DFT results

r²SCAN+rVV10 run on hydroxylated α-cristobalite SiO2(101) (single silanols, 4.9 OH/nm²), gain peak (mostly the O-H stretch of weakly hydrogen-bonded OH bonded to Si; the higher in wavenumber of 2 such) in the infrared difference spectrum (after less before, reacting groups only, field normal to the surface, 20 cm-1 line width) of the step In-O-H* + HfCl4 → In-O-HfCl3* + HCl (earlier: InMe3 binds at O-H and loses Me as CH4, then H2O replaces the grafted group's Me with OH, releasing CH4 (twice)), lateral cell size 1.6 nm² (remark: such values missed their lab check in r2SCAN+rVV10; the product may have lower forms) finished: harmonic vibrational frequency = 3779 1/cm